When an isolated system of one neutral fluorine atom and one neutral xenon atom (lowest-energy electronic solution found, vs. two non-interacting atoms) is calculated with scalar-relativistic LDA (remark: not checked against measurements), the E$_{int}$ at R = 0.5 Å is 943.5 eV, the E$_{int}$ at R = 0.6 Å is 540.4 eV, the E$_{int}$ at R = 0.7 Å is 330.8 eV, the E$_{int}$ at R = 0.8 Å is 207.5 eV, the E$_{int}$ at R = 0.9 Å is 127.8 eV and the E$_{int}$ at R = 1 Å is 77.27 eV.

When an isolated pair of neutral Al and Br atoms (lowest electronic state found, relative to the separate atoms) is calculated with scalar-relativistic r2SCAN (remark: not checked against measurements), the E$_{int}$ at R = 1.1 Å is 56.79 eV, the E$_{int}$ at R = 1.2 Å is 37.91 eV, the E$_{int}$ at R = 1.3 Å is 24.37 eV, the E$_{int}$ at R = 1.4 Å is 14.73 eV, the E$_{int}$ at R = 1.5 Å is 7.991 eV and the E$_{int}$ at R = 1.6 Å is 3.373 eV.

When an isolated system of one neutral nickel atom and one neutral germanium atom (lowest-energy electronic solution found, vs. two non-interacting atoms) is calculated with scalar-relativistic Hartree-Fock (remark: not checked against measurements), the E$_{int}$ at R = 0.6 Å is 776.2 eV, the E$_{int}$ at R = 0.7 Å is 456.5 eV, the E$_{int}$ at R = 0.8 Å is 272.0 eV, the E$_{int}$ at R = 0.9 Å is 165.4 eV, the E$_{int}$ at R = 1 Å is 99.62 eV and the E$_{int}$ at R = 1.1 Å is 61.58 eV.

When an isolated pair of neutral Si and Cs atoms (lowest electronic state found, relative to the separate atoms) is calculated with scalar-relativistic PBE0 (remark: not checked against measurements), the E$_{int}$ at R = 0.25 Å is 8082.7 eV, the E$_{int}$ at R = 0.3 Å is 5390.6 eV, the E$_{int}$ at R = 0.35 Å is 3694.3 eV, the E$_{int}$ at R = 0.4 Å is 2592.4 eV, the E$_{int}$ at R = 0.45 Å is 1880.0 eV and the E$_{int}$ at R = 0.5 Å is 1407.7 eV.

When an isolated system of one neutral iridium atom and one neutral platinum atom (lowest-energy electronic solution found, vs. two non-interacting atoms) is calculated with scalar-relativistic CCSD(T) (remark: not checked against measurements), the E$_{int}$ at R = 0.45 Å is 7868.8 eV and the E$_{int}$ at R = 1 Å is 318.9 eV.

We ran scalar-relativistic CCSD(T) on an isolated system of one neutral beryllium atom and one neutral technetium atom (lowest-energy electronic solution found, vs. two non-interacting atoms) (remark: not checked against measurements) and found that its E$_{int}$ at R = 0.35 Å is 1029.5 eV, its E$_{int}$ at R = 0.4 Å is 724.2 eV, its E$_{int}$ at R = 0.45 Å is 521.6 eV, its E$_{int}$ at R = 0.5 Å is 384.7 eV, its E$_{int}$ at R = 0.6 Å is 222.1 eV and its E$_{int}$ at R = 0.7 Å is 134.1 eV.

We ran scalar-relativistic Hartree-Fock on an isolated system of one neutral boron atom and one neutral tellurium atom (lowest-energy electronic solution found, vs. two non-interacting atoms) (remark: not checked against measurements) and found that its E$_{int}$ at R = 1.6 Å is 0.629 eV and its E$_{int}$ at R = 1.8 Å is -1.830 eV.

When an isolated system of one neutral ruthenium atom and one neutral antimony atom (lowest-energy electronic solution found, vs. two non-interacting atoms) is calculated with scalar-relativistic LDA (remark: not checked against measurements), the E$_{int}$ at R = 0.8 Å is 616.5 eV, the E$_{int}$ at R = 0.9 Å is 385.5 eV, the E$_{int}$ at R = 1 Å is 248.0 eV, the E$_{int}$ at R = 1.1 Å is 161.0 eV, the E$_{int}$ at R = 1.2 Å is 104.3 eV and the E$_{int}$ at R = 1.3 Å is 66.68 eV.

When an isolated system of one neutral neon atom and one neutral cadmium atom (lowest-energy electronic solution found, vs. two non-interacting atoms) is calculated with scalar-relativistic MP2 (remark: not checked against measurements), the E$_{int}$ at R = 1.1 Å is 56.00 eV, the E$_{int}$ at R = 1.2 Å is 35.81 eV, the E$_{int}$ at R = 1.3 Å is 22.98 eV, the E$_{int}$ at R = 1.4 Å is 14.89 eV, the E$_{int}$ at R = 1.5 Å is 9.781 eV and the E$_{int}$ at R = 1.6 Å is 6.536 eV.

When an isolated system of one neutral aluminum atom and one neutral manganese atom (lowest-energy electronic solution found, vs. two non-interacting atoms) is calculated with scalar-relativistic Hartree-Fock (remark: not checked against measurements), the E$_{int}$ at R = 0.15 Å is 11086.4 eV, the E$_{int}$ at R = 0.2 Å is 6330.6 eV, the E$_{int}$ at R = 0.25 Å is 4019.9 eV, the E$_{int}$ at R = 0.3 Å is 2710.6 eV, the E$_{int}$ at R = 0.35 Å is 1831.4 eV and the E$_{int}$ at R = 0.4 Å is 1273.2 eV.

We ran scalar-relativistic r2SCAN on an isolated system of one neutral beryllium atom and one neutral sulfur atom (lowest-energy electronic solution found, vs. two non-interacting atoms) (remark: not checked against measurements) and found that its E$_{int}$ at R = 0.07 Å is 8350.1 eV, its E$_{int}$ at R = 0.1 Å is 4970.8 eV, its E$_{int}$ at R = 0.125 Å is 3500.4 eV, its E$_{int}$ at R = 0.15 Å is 2593.8 eV, its E$_{int}$ at R = 0.2 Å is 1584.7 eV and its E$_{int}$ at R = 0.25 Å is 1055.2 eV.

When an isolated system of one neutral palladium atom and one neutral tantalum atom (lowest-energy electronic solution found, vs. two non-interacting atoms) is calculated with scalar-relativistic LDA (remark: not checked against measurements), the E$_{int}$ at R = 0.4 Å is 7553.8 eV, the E$_{int}$ at R = 0.45 Å is 5229.6 eV, the E$_{int}$ at R = 0.5 Å is 3678.1 eV, the E$_{int}$ at R = 0.6 Å is 1964.0 eV, the E$_{int}$ at R = 0.7 Å is 1116.2 eV and the E$_{int}$ at R = 0.8 Å is 646.5 eV.